Within rev-vdW-DF2, Ti2Sn2PtS10 [P-3m1] (remark: doubtful: the gap is so narrow that the bands may be inverted) is found to have a hole mass (harmonic mean over directions) of 1.236 m_e.
Within GGA-PBEsol, Al3In3As2Sb4 [P3m1, No. 156] (on the lattice of In3Al3P2Sb4) (remark: without LO-TO splitting) is found to have a top optical phonon of 356 cm-1.
HgZnSeTe [R3m] was studied in vdW-DF-C09 (remark: without LO-TO splitting), where its top optical phonon equals 177 cm-1.
Ag4Au [I4/m, No. 87] (at 10 GPa) was studied in PET-OMat-S (machine-learned potential), where its lowest optical phonon at the zone centre (negative if imaginary) equals 99.62 cm⁻¹.
Within optB88-vdW, Tl2LiIrCl6 [I4/m] is found to have a mean electron mass of 0.80 m_e.
Ag2InAu [P4mm, No. 99] (on the lattice of AuInSn2) was studied in r²SCAN+D3(BJ)-ATM, where its density of states within about 0.2 eV of the Fermi level equals 0.334 states/eV per atom.
Bi3O4Br [P4/mmm] was studied in DFT-LDA, where its mean electron mass equals 0.24 m_e.
Within WC, AlGa3N2AsSb [Pmm2] (remark: doubtful: it includes the strain energy of another functional's geometry) is found to have an energy of formation of -0.09 eV/atom.
MnMg4Se2Te3 [Imm2, No. 44] was studied in HSE06 hybrid DFT (remark: not the ground state; without LO-TO splitting), where its top optical phonon equals 302 cm-1.
Within rev-vdW-DF2, FeRhCoSi [F-43m] is found to have a net moment of 1.17 μB/atom.
Within r2SCAN meta-GGA, La2MnO4 [I4/mmm] (remark: not the ground state) is found to have a density of 6.340 g/cm³, a mean distance to the nearest neighbour of 2.240 Å, a lattice constant a of 4.072 Å, a lattice constant c of 12.53 Å and a mean distance from the Mn site to its 4 nearest neighbours of 2.036 Å.
GaAuHf4N2 [P-6m2, No. 187] was studied in HISS+SOC, where its density of states within about 0.2 eV of the Fermi level equals 0.267 states/eV per atom.